Computed values

[r2SCAN+rVV10] Ir1 Se5 W1 (P1̄): density = 8.74 g/cm³, energy above competing phases = 70 meV/atom, cohesive energy = 4.60 eV/atom, states at Fermi level = 0.29 per eV per atom
[r²SCAN] Fe2 Ga1 Sm6 (Immm): density = 7.49 g/cm³, states at Fermi level = 0.84 per eV per atom
[r2SCAN+rVV10] Ag1 La1 Mg1 Se3 (R3m): density = 5.09 g/cm³, energy above competing phases = 72 meV/atom, cohesive energy = 4.33 eV/atom
[r²SCAN] La1 N3 Ti2 (I4/mmm): density = 5.88 g/cm³, energy above competing phases = 239 meV/atom, cohesive energy = 6.18 eV/atom, states at Fermi level = 0.73 per eV per atom
[r2SCAN+rVV10] Ag1 As1 Cu2 O4 (P1̄): density = 6.24 g/cm³, energy above competing phases = 57 meV/atom, cohesive energy = 4.09 eV/atom, states at Fermi level = 0.10 per eV per atom
[r²SCAN] Ir1 Ni1 Y2 (P2₁/m): density = 8.54 g/cm³, energy above competing phases = 6 meV/atom, cohesive energy = 5.67 eV/atom, states at Fermi level = 0.51 per eV per atom
[r²SCAN] NaCa3Mn8Si8 (P4/mmm): density = 3.81 g/cm³, energy above competing phases = 31 meV/atom, cohesive energy = 3.93 eV/atom, states at Fermi level = 0.27 per eV per atom
[r2SCAN+U] Ni2CoO3 (P63/mmc): density = 6.64 g/cm³, energy above competing phases = 31 meV/atom